{"formula": "appearance of F⁺ from gaseous PF2 under electron impact (co-products: PF + 2 e⁻)", "xc": "CCSD(T)//ωB97X-D3(BJ)", "remark": "not checked against measurements", "thermochemical threshold energy at 0 K [eV]": 22.40}